crystal  symmetry  system  method  remark  result
Co5 adsorbed on clean wurtzite ZnO(10-10)  -  no chemical reaction with the support  r²SCAN+rVV10  this method missed its lab check; rests on an intact structure that is metastable against reacting with the surface  ΔE(upright or heaped − flat-lying) 0.04 eV
unmodified NiAl (110) surface  -  ordered monolayer of the carboxylic acid C12H24O3 (R-COOH → RCOO* + ½ H2, R = 11-hydroxyundecyl), 4.33 × 10¹⁴ molecules/cm², 1 per cell  optB88-vdW on rev-vdW-DF2 geometries  this kind of calculation missed its lab check; such changes were mostly too negative; noisy by about 0.05 eV  work function shift relative to the uncoated surface -1.51 eV
Zn2 cluster on Al(111)  -  best structure from the search, no reaction with the substrate  GGA-PBEsol  the same calculation in r2SCAN+rVV10 missed its lab check  energy gain per atom on clustering of isolated adatoms (positive if clustering is favourable) 0.16 eV; detachment energy of one atom to an isolated adatom 0.31 eV; energy per atom relative to the bulk metal 0.47 eV; binding energy per atom relative to free atoms (positive = bound) 1.12 eV
the asymmetric 45° grain boundary (-2 0 1)/(-9 1 2) in θ-CuAl2  -  -  r²SCAN  -  excess volume per unit interface area 0.02 Å
aqueous-phase reaction Ba(C6H6O7)(H2O)8 → Ba(C6H5O7)(H2O)5⁻ + 3 H2O + H⁺  -  ligand, in any protonation state: citrate  PBE0-D3(BJ)/SMD//B3LYP-D4 with no outer waters and a literature proton hydration energy  the same calculation in ωB97M-V/SMD missed its lab check; the method's mean absolute error on like measurements is 4.1 log units  pK_a at 25 °C 2.9
NiSi2  Fm-3m  interstitial Re diffusion  r²SCAN  not checked against measurements  migration energy for three-dimensional diffusion 4.94 eV; solution energy at the highest saddle point, relative to bulk Re 6.07 eV
Ga on Si's site near the interface of amorphous SiO2 on amorphous InGaZnO4 (model 2)  -  site in the amorphous SiO2 film, 5.7 Å off interface 1, CN = 4 (O)  HSE06  one site in one model  spin-only total magnetic moment of the supercell, charge state 0 1 Bohr magnetons; Ga–O bond length, the shortest bond of the Ga atom, in charge state 0 1.786 Å; Q(Ga) from IAO analysis, charge state 0 1.26 e; Hirshfeld spin moment of the O atom carrying the most spin, charge state 0 0.72 Bohr magnetons
hydroxylated α-Al2O3(0001) slab bearing 15.3 bridging OH per square nanometer of surface  -  band of the Al-O stretch of OH bonded to two Al (mixed with the bend of OH bonded to two Al; one mode per cell) at the reacting site after the step O-H* + (O)2HfCl2* → (O)3HfCl* + HCl (earlier: HfCl4 binds at O-H and loses Cl as HCl, then the grafted group loses Cl as HCl to another O-H), slab model with a cell area of 1.4 nm²  rev-vdW-DF2  the product may have lower forms  ⟨d⟩ of the stretching bonds 1.841 Å
MoCl4(ads) → MoCl3(ads) + Cl(ads) on Mo3Si(110) (Si termination, H precoverage 14.8 nm⁻²)  -  periodic surface cell of 1.35 square nanometres  harmonic transition-state theory on r²SCAN+rVV10//rev-vdW-DF2  the same calculation in rev-vdW-DF2 missed its lab check on clean surfaces' barriers; the saddle has no imaginary mode on a rigid slab; the layer rearranges into a higher form than its reference, and a lower one may exist; may be too fast, as any rise to the separated fragments isn't counted  base-10 logarithm of the reaction probability per incident gas molecule at 300 °C, if not blocked by the layer 0.0
zinc-blende SiGe  -  P-O pair (P_{Ge}–O_{i}), an ordered alloy, charge 0, spin 1/2, about Cs symmetry, nucleus: O with 1 P at 1.59 Å and 1 Si at 1.64 Å, part of the defect, 1.59 Å from the atom with the most spin  HSE06  this charge is never the stable one; probably depends on the cell's size; sensitive to the k-mesh  local p-channel spin population (PAW-sphere projection) -0.001 electrons
initially bare TiN(100), then modified (added H: 2.8 per nm²)  -  recoil ejection of TiH from the surface, kick along the outward normal to the group TiH as a whole, which has 5 Ti-N bonds to the surface and whose Ti lies 1.74 Å below the highest atom, 0.71 nm² cell at 0 K  r²SCAN molecular dynamics  not checked against measurements  minimum recoil kinetic energy needed to escape the surface 8.64 eV; ratio of the threshold recoil energy Tth to the fixed-atom removal energy E_rem 1.02
wurtzite GaN  P6_3mc  Al-Si pair (AlGa–SiGa), charge +1, Cs symmetry, local vibrational mode: the highest of 9 found about its light atoms, mainly a stretch of N-Si  r²SCAN  further local modes may be missing; may lie within the host's longitudinal optical band  squared amplitude of the normalised mass-weighted eigenvector on one N atom at a distance of 1.78 Å from the defect Si 0.58; fraction of the mode's kinetic energy localized on the defect's Si atom 0.21; angle between the c axis and the displacement of the defect Si atom 75 °